First-principles data

Within BEEF-vdW on rev-vdW-DF2 geometries, an ordered monolayer of the thiol C8H18S (R-SH → RS* + ½ H2, R = octyl) on pristine (101̄0) facet of Ru (4.36 molecules/nm², 1 per cell) (remark: this kind of calculation missed its lab check; such changes were mostly too negative) is found to have a work function change upon coating of -0.92 eV.

a 4-layer stack of H-MoTe2 in AbA BcB CaC AcA stacking (stacking listed bottom to top, anions in uppercase) was studied in optB86b-vdW (remark: not checked against measurements; sensitive to the choice of valence shells), where its interlayer binding energy per van der Waals gap equals 25.31 meV/Å^2.